Computed values

Task: estimate the DFT (PBE) result for GeO2 (germanium oxide) (P-3m1).
Answer: calculated band gap 3.40 eV
Measurements on GeO2 (rutile, P42/mnm) find a band gap of 4.68 eV.